First-principles data

At the DD-r2SCAN level, a silicon self-interstitial (Si_i) in diamond cubic silicon (most favourable atomic arrangement for each defect charge) shows a relaxation volume (charge -1, Fermi level at the valence band top) of 11.0 Å³, a relaxation volume (charge -1, Fermi level at the conduction band bottom) of 13.7 Å³, a slope of the formation energy with tensile biaxial strain in the (001) plane (charge -1, Fermi level at the valence band top, minimum over orientations) of -100 meV/%, a slope of the formation energy with tensile biaxial strain in the (001) plane (charge -1, Fermi level at the valence band top, maximum over orientations) of -57 meV/%, a slope of the formation energy with tensile strain under uniaxial stress along [110] (charge -1, Fermi level at the valence band top, minimum over orientations) of -88 meV/% and a slope of the formation energy with tensile strain under uniaxial stress along [110] (charge -1, Fermi level at the valence band top, maximum over orientations) of 35 meV/%.